| Crystal | Space group | System | Method | Result |
|---|---|---|---|---|
| Sn3Se4 | C2/m | - | r2SCAN+rVV10 | D_calc 5.89 g/cm3; ΔE vs. competing phases 45 meV atom⁻¹; cohesive energy (E_coh) 3.42 eV/atom; DOS at E_F 0.35 per eV per atom |
| BaFe2H6 | P-31m | no spin | r²SCAN | D_calc 4.69 g/cm3; cohesive energy (E_coh) 2.89 eV/atom |
| La12Co6Te | Im-3 | - | r²SCAN | D_calc 6.61 g/cm3; ΔE vs. competing phases 82 meV atom⁻¹; cohesive energy (E_coh) 4.26 eV/atom; DOS at E_F 0.74 per eV per atom |
| Ag2CuTaTe4 | P-42m | - | r2SCAN+rVV10 | D_calc 6.76 g/cm3; ΔE vs. competing phases -4 meV atom⁻¹; cohesive energy (E_coh) 3.82 eV/atom |